MgNbPBr in Pmm2 by WC → mean density of states in a window of roughly ±0.2 eV centred on EF 0.633 states/eV per atom, average vF 3.490 10⁵ m/s
tetragonal Cs2 Nb1 O6 Sb1 in P4/mmm by PBE → atomic volume 14.4 A^3/atom